| crystal | case | theory | minimum bond length from adsorbed-species carbon to surface iridium [angstrom] | minimum bond length from adsorbed-species oxygen to surface iridium [angstrom] | adsorbate C–H bond length [angstrom] | adsorbate C–O bond length [angstrom] |
|---|---|---|---|---|---|---|
| adsorbed HCO on Ir(211) with preadsorbed CH₂CHCH₂ at 1.8 per nm² | supercell area of 1.09 nm² | rev-vdW-DF2 | 1.94 | 2.11 | 1.11 | 1.28 |